Task: estimate the r²SCAN result for the TaPd3/ZnTe(110) interface.
Answer: γ_int 0.65 J m⁻²

Task: estimate the r²SCAN result for the Gd3Si5/6H-SiC(000-1) interface.
Answer: γ_int 1.94 J m⁻²

Q: What does r²SCAN give for the Cr3Ge/GaN(10-10) interface?
A: The γ_int is 2.11 J m⁻².

Task: estimate the r²SCAN result for the TiRu/β-Ga2O3(100) interface.
Answer: γ_int -3.14 J m⁻²

Task: estimate the r²SCAN result for the Gd/InAlP2(110) interface.
Answer: γ_int -3.04 J m⁻²

Task: estimate the r²SCAN result for the RhAs/SiGe(001) interface.
Answer: γ_int 0.11 J m⁻²

Task: estimate the r²SCAN result for the CaSi2/ZnO(0001) interface.
Answer: γ_int -4.06 J m⁻²

Q: What does r²SCAN give for ErH2 on α-Ga2O3(0001)?
A: The γ_int is -4.05 J m⁻².

Task: estimate the r²SCAN result for the Tb/ZnTe(001) interface.
Answer: γ_int -2.04 J m⁻²

Task: estimate the r²SCAN result for the VIr3/AlN(10-10) interface.
Answer: γ_int 3.02 J m⁻²

Q: What does r²SCAN give for the La4Rh3/diamond(110) interface?
A: The γ_int is 3.56 J m⁻².

Task: estimate the r²SCAN result for SrSi on H-terminated diamond(110).
Answer: γ_int -0.18 J m⁻²

Task: estimate the r²SCAN result for the PdZn/GaN(000-1) interface.
Answer: γ_int 1.39 J m⁻²

Q: What does r²SCAN give for TaNi3 on AlN(0001)?
A: The γ_int is 2.48 J m⁻².

Task: estimate the r²SCAN result for ErAs on AlGaN2(0001).
Answer: γ_int 1.37 J m⁻²

Task: estimate the r²SCAN result for the Rh2Ge/AlGaN2(0001) interface.
Answer: γ_int 1.82 J m⁻²